Simulation summary

| Formula | Symmetry | Case | Method | Remark | Result |
|---|---|---|---|---|---|
| (110) NiPdSb surface | F$\bar{4}$3m, no. 216 | 4.1 Å thin film | TM | doubtful: it includes the strain energy of another functional's geometry | surface formation energy 1.45 J m-2 |
| InHgTlBr$_{3}$Cl$_{3}$ | P1, no. 1 | - | LAK | doubtful: it includes the strain energy of another functional's geometry | enthalpy of mixing ΔH$_{mix}$ from the P312 end members TlHgInCl$_{6}$ and TlHgInBr$_{6}$ -9.468 meV/atom |
| SnAuPdSb | P3m1, no. 156 | - | SevenNet-l3i5 (machine-learned potential) | - | softest optical mode frequency at q = 0 (negative if unstable) 39.16 cm^-1 |
| Au$_{3}$Ni$_{8}$Sc | R3m, no. 160 | neutral vacancy on the Au sublattice (next to 1 Au, 12 Ni and 3 Sc), 36 atoms per supercell, pure elements as reference | r²SCAN+rVV10 | doubtful: it includes the strain energy of another functional's geometry | defect formation energy 2.31 eV |
| Zn$_{5}$CdSSe$_{5}$ | P3m1, no. 156 | Zn-site Ga (site 1 of 5), 1-in-15 replacement | PBEsol | - | ΔE$_{sub}$ 1.28 eV |
| Mg5Zn4 | I4/mmm | (100) surface, 17.5 Å film | HSEsol | doubtful: it includes the strain energy of another functional's geometry | surface formation energy 0.82 J m-2 |
| Zn$_{5}$Cd$_{3}$S$_{2}$Te$_{6}$ | Cm, no. 8 | neutral O interstitial, cell size N$_{atoms}$ = 32 | HSE06 | - | theoretical largest eigenvalue gap in the neighborhood of the Fermi level 1.531 eV; theoretical electronic gap between occupied and empty levels 1.531 eV |
| GaLiSi$_{2}$O$_{6}$ clinopyroxene | C2/c, no. 15 | - | HISS | - | theoretical bandgap energy 7.64 eV |
| In$_{3}$Zr$_{2}$Sc | Cmmm, no. 65 | - | LDA | doubtful: it includes the strain energy of another functional's geometry | E$_{f}$ -0.44 eV atom⁻¹ |
| RaBa$_{3}$F$_{8}$ | Pm$\bar{3}$m, no. 221 | - | PBEsol | - | longitudinal sound speed in the polycrystalline material 4.109 km s⁻¹; v$_{t}$ (polycrystal) 2.124 km s⁻¹; Debye temperature from elastic constants 262.0 K |
| (100) Ca$_{2}$AsH surface | P4/nmm, no. 129 | 10.9 Å thin film | HSE06 | - | surface formation energy 0.61 J m-2 |
| Ti4In3 | P63/m | - | PET-OMat-S (machine-learned potential) | - | E$_{f}$ -0.08 eV atom⁻¹ |